Calculated properties

When Sm3VO7 in No. 12 is calculated with DFT-r2SCAN (remark: 4f moments left out), the net magnetic moment is 0.00 μB per atom.